Simulation summary

Calculations on Sb on Si sites at the (211) twin boundary in C11b MoSi₂ (substituting for Si 2.5 Å from the boundary plane, one solute atom per 0.85 nm²) with DFT-r2SCAN (remark: not checked against measurements) yield a bulk-to-segregation-site energy difference for the solute, substitutional in bulk MoSi₂ as reference (negative = exothermic segregation) of -0.26 eV.
Calculations on Ni substituting for Si at the coincidence interface of tetragonal MoSi2(110) with Ti-terminated TiN(111) (one solute atom per 0.71 nm², matched at 4:9 surface cells, rotated by 0.1°, TiN strained by 0.9% and 0.6%) with RPBE (remark: not checked against measurements; an idealized interface, with no sites tried inside the TiN) yield a solute binding energy at the most stable site relative to a substitutional site in bulk MoSi₂, negative if bound of -0.72 eV.